{"compound": "Ag4TiTe4", "space_group": "I-42m", "method": "r2SCAN+rVV10", "cell volume per atom [Å^3/atom]": 28.8}